CHC(O)CHCCHC adsorbate on Ru(0001)
functional: rev-vdW-DF2
net Bader charge on the adsorbate: -1.53 e
work function change on adsorption (one adsorbate per 1.02 nm²): -0.36 eV
highest harmonic wavenumber of the adsorbate: 2998 cm-1